CaBi (P63/mmc)
functional: PBEsol with spin–orbit coupling
phonon energy below which half of the resistivity at 77 K lies: 9.1 meV

LaPt$_5$ (P6/mmm)
functional: r²SCAN
phonon energy below which half of the resistivity at 77 K lies: 8.9 meV

Co$_3$Ge$_7$ (Im$\bar{3}$m)
functional: r²SCAN
phonon energy below which half of the resistivity at 77 K lies: 16 meV

SiTi (Cmcm)
functional: r²SCAN
phonon energy below which half of the resistivity at 77 K lies: 24 meV

LaMg$_2$Ni (Cmcm)
functional: r²SCAN
phonon energy below which half of the resistivity at 77 K lies: 8.6 meV

Nb3Si2 (P4/mbm)
functional: r²SCAN
phonon energy below which half of the resistivity at 77 K lies: 18 meV

GaIrTi (P$\bar{6}$2m)
functional: PBEsol with spin–orbit coupling
phonon energy below which half of the resistivity at 77 K lies: 14 meV

Cu$_2$P$_2$Ti (P$\bar{3}$m1)
functional: r²SCAN
phonon energy below which half of the resistivity at 77 K lies: 18 meV

L12 AlCu$_3$
functional: r²SCAN
phonon energy below which half of the resistivity at 77 K lies: 15 meV

B2 AlSc
functional: r²SCAN
phonon energy below which half of the resistivity at 77 K lies: 16 meV

SrMg2Au (Cmcm)
functional: r²SCAN
phonon energy below which half of the resistivity at 77 K lies: 9.4 meV

InN$_2$Zr$_3$ (P6$_3$/mmc)
functional: r²SCAN
phonon energy below which half of the resistivity at 77 K lies: 18 meV